Simulation summary

MoPt (Pmma) by DFT (LDA) (remark: doubtful: it includes the strain energy of another functional's geometry) -> formation enthalpy -0.36 eV per atom
MoWRhCo (Pmmm), 2 + 2 superlattice by r2SCAN+rVV10 -> formation enthalpy 0.01 eV per atom
MoWCr₂Ni₂ (#51), 2 + 2 superlattice by r2SCAN-L (remark: doubtful: it includes the strain energy of another functional's geometry) -> formation enthalpy 0.08 eV per atom
TaWRu₄In₂ (#166), 1 + 1 superlattice by DFT-HSE06 -> formation enthalpy -0.26 eV per atom
TiV₂Mo (#71) by DFT-PBEsol -> formation enthalpy -0.05 eV per atom
Fe₂Co₄ZnSi (#129), 2 + 2 superlattice by r2SCAN-L (remark: doubtful: it includes the strain energy of another functional's geometry) -> formation enthalpy -0.24 eV per atom
La₂Lu₂Ge₂O (#139) by DFT-r2SCAN -> formation enthalpy -1.59 eV per atom
In₂N (#186) by WC (remark: doubtful: it includes the strain energy of another functional's geometry) -> formation enthalpy 0.13 eV per atom
TiAlRu (#47), 1 + 1 superlattice by DFT-PBEsol -> formation enthalpy -0.52 eV per atom
Cs₂AgCuTe₂ (#187) by DFT-r2SCAN -> formation enthalpy -0.72 eV per atom
TiCo₃ (#139) by MACE-MPA-0 (machine-learned potential) -> formation enthalpy -0.23 eV per atom
CoNiPt₂ (#47), 4 + 4 superlattice by DFT-PBEsol -> formation enthalpy -0.09 eV per atom
Sr₂SiGeO₆ (#123), 1 + 1 superlattice by DFT-r2SCAN -> formation enthalpy -2.75 eV per atom
HfFe₄Zn (#216) by DFT-r2SCAN (remark: doubtful: it includes the strain energy of another functional's geometry) -> formation enthalpy -0.04 eV per atom
orthorhombic Ti₃Sn by DFT-PBEsol -> formation enthalpy -0.36 eV per atom
Ti₆GeSb (#38), 1 + 1 superlattice by DFT-HSE06 (remark: doubtful: it includes the strain energy of another functional's geometry) -> formation enthalpy -0.41 eV per atom
Ti₂Cu₅Ni₅ (#47), 1 + 1 superlattice by DFT-r2SCAN -> formation enthalpy -0.15 eV per atom
CoPd₃ (#194) by DFT-PBEsol -> formation enthalpy 0.06 eV per atom
CoPdMnNi (#160), 1 + 1 superlattice by DFT-PBEsol (remark: doubtful) -> formation enthalpy 0.13 eV per atom
TiNbC (P3m1), 1 + 1 superlattice by MS-B86bl (remark: doubtful: it includes the strain energy of another functional's geometry) -> formation enthalpy -0.58 eV per atom
K₂AlRhSeS₃ (#8), 2 + 2 superlattice by DFT-r2SCAN -> formation enthalpy -1.14 eV per atom
RuSi₂ (#123) by DFT-r2SCAN -> formation enthalpy -0.40 eV per atom [experimental value: RuSi2 (phase not stated): formation enthalpy -16 kcal/mol, or -0.231 eV/atom (298 K)]
Zn₂Sn₂Ge₂P₂BiAs (#1), 1 + 1 superlattice by DFT-PBEsol -> formation enthalpy 0.04 eV per atom
IrSn₂ (#225) by DFT-PBEsol -> formation enthalpy -0.32 eV per atom